Computed values

Calculations on an O atom (bonded to 2 In, 1 Ga and 1 Zn; 3.09 Å from the defect) at an O vacancy (charge 0; the missing O was bonded to 1 In and 3 Zn; nearest metals Zn at 1.6 Å, In at 1.6 Å, Zn at 2.3 Å, Zn at 3.0 Å and Zn at 3.1 Å) in a-InGaZnO₄ at a low density of 4.75 g/cm³ with LAK on r2SCAN geometries (remark: such values missed their lab check; a learned potential made the glass; includes a lasting rearrangement of the glass) yield a ¹⁷O quadrupole coupling constant (C_Q) of -2.71 MHz.